First-principles data

| compound | system | theory | remark | adsorption energy for molecular (undissociated) adsorption, negative if favorable [eV] |
|---|---|---|---|---|
| clean TiN(100) surface | MoO2Cl2 adsorbed on a full inhibitor layer of benzaldehyde (bound by benzaldehyde → benzaldehyde*; 2.2 per nm²), 1.78 nm² cell | r²SCAN+rVV10 | not checked against measurements; its electronic state is in doubt | -2.05 |
| bare W(110) | dimethylbis(methylcyclopentadienyl)hafnium adsorbed on a full inhibitor layer of bis(dimethylamino)dimethylsilane (bound by SiMe2(NMe2)2 → SiC4H12N* + C2H6N*; 1.3 per nm²), less one molecule per cell,, 1.48 nm² cell | r²SCAN+rVV10 | not checked against measurements; the inhibitors move aside, over an unknown barrier | -1.94 |
| fluorine-functionalized amorphous HfO2 at a coverage of 6.7 F/nm² | bis(cyclopentadienyl)ruthenium adsorbed, 1.19 nm² cell | HSE06-D3(BJ)//r²SCAN+rVV10 | not checked against measurements; one patch of a glass that a learned potential made; the slab has a lower form | -1.30 |
| clean Ru(0001) | tris(acetylacetonato)ruthenium adsorbed on a full inhibitor layer of butanethiol (bound by BuSH → C4H9S* + ½ H2; 5.7 per nm²), 1.57 nm² cell | rev-vdW-DF2//r²SCAN+rVV10 | not checked against measurements | -0.70 |
| fluorine-functionalized amorphous SiO2 at a coverage of 4.1 F/nm² | bis(cyclopentadienyl)ruthenium adsorbed, 1.45 nm² cell | optB88-vdW//r²SCAN+rVV10 | not checked against measurements; one patch of a glass that a learned potential made; the slab has a lower form | -0.81 |